Simulation summary

Calculations on CoPt3Ni2Cu2Al8 (I4mm) with GAM (remark: doubtful: it includes the strain energy of another functional's geometry) yield an energy of mixing from Co2NiCuAl4 and Pt2NiCuAl4 in the P4mm structure of 8.325 meV/atom.